Calculated properties

formula  space group  system  functional  remark  result
Si(100)-(2×1) surface made up of H–Si–Si–OH dimers with all OH groups on one side of the row  -  band of the antisymmetric deformation of CH3 bonded to N (mixed with the antisymmetric deformation of CH3 bonded to C; the lower in wavenumber of 2 such; 3 modes per cell) at the reacting site after the step O-H* + Hf(NEtMe)4 → O-Hf(NEtMe)3* + HNEtMe, 1.2 nm² surface cell  r2SCAN+rVV10  the product may have lower forms  intensity-weighted band centre (harmonic) 1444 cm⁻¹; harmonic wavenumber after deuteration (H → D) 1038 cm⁻¹
adsorbate-free Ge(001)-(2x1)  -  band of the twist of SiH2 bonded to Ge and Si (mixed with the rock of SiH3 bonded to Si; wag of SiH2 bonded to Ge and Si; one mode per cell) at the reacting site after the step Si2H6(g) → Si2H5* + H* (at neighbouring atoms of two dimers in one row (bare Ge and bare Ge)), 2.6 nm² surface cell  r2SCAN+rVV10  the product may have lower forms  harmonic frequency 672 cm⁻¹; harmonic wavenumber after deuteration (H → D) 491 cm⁻¹
HfZrO4  Pc  Sc on Hf's site next to interstitial H, polar orthorhombic phase, Hf and Zr in alternate (001) planes, charge -2, C1 symmetry, local vibrational mode: the 2nd highest of 3  HSE06 at r2SCAN's lattice  -  harmonic vibrational frequency 1339 cm⁻¹
Q³ α-cristobalite SiO2(101) surface (4.9 SiOH nm⁻²)  -  band of the Si-O stretch of OH bonded to Hf and Si (mixed with the motion of the slab's own bonds; one mode per cell) at the reacting site before the step Hf-O-H* + SiH3(NiPr2) → Hf-O-SiH3* + HNiPr2 (earlier: HfCl4 binds at O-H and loses Cl as HCl, then H2O replaces the grafted group's Cl with OH, releasing HCl (three times)), 1.6 nm² surface cell  r2SCAN+rVV10  such values missed their lab check in r2SCAN+rVV10  harmonic frequency 857 cm⁻¹
monoclinic hafnium dioxide  P2_1/c, #14  nitrogen–nitrogen defect pair (N_i–N_i), charge +2, at a 3-fold site of O, C1 symmetry, local vibrational mode: the 3rd highest of 4  PBEsol at r2SCAN's lattice  its lab check passed, but had no case like this  harmonic vibrational frequency 1068 cm⁻¹
(0001) surface of β-Si3N4 bearing 6.0 NH2 and 6.0 NH per square nanometer  -  band of the symmetric N-H stretch of weakly hydrogen-bonded NH2 bonded to Si (2 modes per cell) at the reacting site after the step N-H* + Si(nPr)Cl3 → N-Si(nPr)Cl2* + HCl, 1.5 nm² surface cell  DFT-PBEsol  such values missed their lab check in r2SCAN+rVV10; the product may have lower forms  intensity-weighted band centre (harmonic) 3384 cm⁻¹
bixbyite In2O3  Ia-3  C on O's site next to C on O's site, charge +4, C1 symmetry, local vibrational mode: the highest of 6 found about its light atoms, shared by the defect's C and C  PBEsol at r2SCAN's lattice  its lab check passed, but had no case like this; further local modes may be missing  harmonic vibrational frequency 1391 cm⁻¹
GaN (gallium(III) nitride)  -  arsenic–phosphorus defect pair (As_N–P_N), charge +2, C1 symmetry, local vibrational mode: the highest of 2, in a phonon gap  RPBE at r2SCAN's lattice  its lab check passed, but had no case like this  harmonic vibrational frequency 457 cm⁻¹
gaseous InFCl⁺  -  singlet, cation of: chlorofluoroindium  ωB97X-D3(BJ)  -  harmonic frequency 1 of 4 (lowest to highest) 121 cm⁻¹; harmonic frequency 2 of 4 (lowest to highest) 123 cm⁻¹; harmonic frequency 3 of 4 (lowest to highest) 453 cm⁻¹; harmonic frequency 4 of 4 (lowest to highest) 732 cm⁻¹
4H-silicon carbide  -  oxygen–oxygen defect pair (O_C–O_i), 4H polytype, charge 0, C1 but nearly Cs symmetry, local vibrational mode: the 2nd highest of 3, an asymmetric Si-O-Si stretch  PBEsol at r2SCAN's lattice  -  harmonic vibrational frequency 1093 cm⁻¹
hydroxylated α-Al2O3(1-102), with 4.1 terminal OH and 4.1 bridging OH per nm²  -  band of the O-H stretch of hydrogen-bonded OH bonded to three Al (5 modes per cell), 1.2 nm² cell  rev-vdW-DF2  such values missed their lab check in r2SCAN+rVV10  intensity-weighted band centre (harmonic) 2675 cm⁻¹
wurtzite ZnO  P63mc  Mg on Zn's site next to interstitial H, charge +1, Cs symmetry, further mode above the host's phonon bands: the only one, largest on an O with 4 Zn as neighbours  DFT-r2SCAN  -  harmonic vibrational frequency 601 cm⁻¹